Computed values

VPbO2 in R-3m, -2% uniaxial strain along [11-20] by SevenNet-l3i5 (machine-learned potential) → strain energy per atom 0.813 meV per atom, uniaxial stress (tension positive) -1.153 GPa
cubic Cs2KMoBr6 in Fm-3m, on the lattice of Cs2KMoCl6 by PBEsol+SOC → total magnetic moment per atom 0.30 Bohr magnetons per atom
CsTlHfF6 in P312 by DFT-r2SCAN → mean atomic volume 23.7 Å³ per atom
tetragonal ordered Mo2Si0.5Ge0.5 in I422 by DFT-r2SCAN → crystal density 9.030 g/cm^3, average nearest-neighbour interatomic distance 2.555 Å, Si–neighbour distance averaged over the 10 closest atoms 2.567 Å, Ge–neighbour distance averaged over the 10 closest atoms 2.567 Å
rhombohedral Sc2CF2 in R-3m by mTASK (remark: doubtful) → hole effective mass (harmonic mean over directions) 1.142 m_e
trigonal MgZn2F6 in P-31m, at 8 GPa by vdW-DF-cx → mean atomic volume 10.7 Å³ per atom
rhombohedral HgZn4S4Te in R3m by PET-MAD-S 1.6 (machine-learned potential) → elastic constant C44 21.86 GPa, polycrystalline Poisson's ratio ν (Hill average) 0.320, isotropic aggregate VP 4.298 km/s, speed of sound (shear waves, polycrystal) 2.214 km/s, Debye temperature from elastic constants 261.4 K
cubic LiInCu4 in F-43m by DFT-r2SCAN → calculated bandgap 0.00 eV
trigonal Cs3Br2I in P-3m1 by DFT-PBEsol → elastic constant C13 9.84 GPa, elastic constant C33 15.38 GPa, elastic constant C44 9.19 GPa, polycrystalline Poisson's ratio ν (Hill average) 0.303, isotropic aggregate VP 2.207 km/s, speed of sound (shear waves, polycrystal) 1.172 km/s
K2AgSbO4 in I-4 by DFT-HSE06 → calculated Eg^dir 2.539 eV
hexagonal NaBeBi in P6_3/mmc by DFT (LDA) → mean atomic volume 23.1 Å³ per atom
rocksalt InAs in Fm-3m, -1% biaxial strain in the (001) plane by DFT-HSE06 → electronic DOS in a window of about ±0.2 eV centered on the Fermi energy 0.478 states/eV per atom, mean magnitude of the group velocity on the Fermi surface 8.895 10⁵ m/s, strain energy per atom 2.376 meV per atom, mean in-plane stress σ∥ (positive = tensile) -1.683 GPa
monoclinic CaRu2S4O2 in C2 by DFT-PBEsol → electronic DOS in a window of about ±0.2 eV centered on the Fermi energy 0.623 states/eV per atom
rhombohedral LaScSbTe in R3m by DFT-HSE06 (remark: without LO-TO splitting) → top zone-centre optical mode 198 cm⁻¹
monoclinic Pd4AuSn in C2 by DFT-HSE06 → calculated bandgap 0.00 eV
tetragonal MgNa2SnS4 in I-4 by DFT-PBEsol (remark: doubtful: it relaxed to a cell whose proportions differ from the given one's by over 8%) → hole effective mass (harmonic mean over directions) 0.723 m_e, arithmetic mean of the Voigt and Reuss shear moduli 7.55 GPa, VRH Young's modulus 20.59 GPa, elastic constant C11 61.52 GPa, elastic constant C12 25.43 GPa, elastic constant C13 26.28 GPa
CdHg2Zn2Se5 in R3m, +3.6% biaxial strain in the (0001) plane by DFT-PBEsol (remark: doubtful: the gap is so narrow that the bands may be crossed or inverted) → calculated bandgap 0.03 eV
Pb3SnS4 in C2/m by optPBE-vdW (remark: without LO-TO splitting) → top zone-centre optical mode 226 cm⁻¹
tetragonal Li2CaOTe in P4/mmm by MS-PBEl → calculated bandgap 2.33 eV
monoclinic SrCF in C2/m by DFT-PBEsol → lowest zone-center optical phonon frequency (negative if imaginary) 77.79 cm⁻¹, ε∞ (isotropic average) 2.910, direction-averaged n(0) 1.706
trigonal Mg3Cu2 in P-3m1 by DFT-r2SCAN → crystal density 3.692 g/cm^3, average nearest-neighbour interatomic distance 2.600 Å, lattice parameter a 4.408 Å, lattice parameter c 5.346 Å, mean distance d_avg of the 11 nearest atoms from the Cu site 2.766 Å
KN3 in R-3m by r²SCAN+D3(BJ)-ATM → hole effective mass (harmonic mean over directions) 2.260 m_e
orthorhombic Ag2HgSnS2Se2 in Fmm2, +1.2% biaxial strain in the (001) plane by DFT-PBEsol → calculated bandgap 0.00 eV
rhombohedral PbZn3Se2Te2 in R3m by DFT-PBEsol → formation energy per atom -0.39 eV atom⁻¹